Computed values

PBEsol gives the (100) surface of Sc4FeCo3 (I4/mmm) (8.7 Å film) (remark: doubtful) a degree of spin polarisation around EF of -37.66 %.
SOGGA predicts that Pt4Ni (C2/m) has a degree of spin polarisation around EF of -18.80 % and a max. atomic spin moment ms of 0.751 μ_B.
WC predicts that the (110) surface of MnAu2Zn (Fm-3m) (8.9 Å film) (remark: doubtful) has a degree of spin polarisation around EF of -16.30 %.
PBEsol predicts that a (100) film of TiVAl2 (about 8 Å thick ({110} on the underlying tetragonal axes), with In for the outermost Al) (remark: doubtful) has a degree of spin polarisation around EF of -4.13 %.
r2SCAN gives Ni13Au3 (Amm2) (remark: doubtful: the average over energy may be far from the value at the Fermi level itself, and can even change the other way) a degree of spin polarisation around EF of -74.09 %.
PBEsol predicts that the V(H)^0 defect (12-fold site) in GdH3 (P-3c1) (supercell of 24 atoms) (remark: doubtful) has a degree of spin polarisation around EF of -45.46 %.
PBEsol predicts that K substituting for La in LaNiO2 (P4/mmm) (1 in 8) (remark: doubtful) has a degree of spin polarisation around EF of -15.08 %.
HSE06 gives Ni5Pt3Pd6Al2 (C2) a degree of spin polarisation around EF of -18.06 % and a max. atomic spin moment ms of 1.009 μ_B.
PBEsol gives the (100) surface of EuCuGa3 (I4mm) (6.3 Å film) (remark: not the ground state) a degree of spin polarisation around EF of 49.50 % and a max. atomic spin moment ms of 6.807 μ_B.
HSE12s predicts that the (10-10) surface of Nb2Cu3Al (P63/mmc) (film thickness 12.8 Å) (remark: doubtful) has a degree of spin polarisation around EF of -29.83 %.
BEEF-vdW predicts that the K(Ba) defect in cubic BaFeO3 (1 of 8 replaced) (remark: doubtful) has a degree of spin polarisation around EF of -26.59 %.
PBEsol predicts that FeV2O4 (Fd-3m) (remark: doubtful: the result may have an error that comes from the set-up or the analysis) has a degree of spin polarisation around EF of -83.53 %.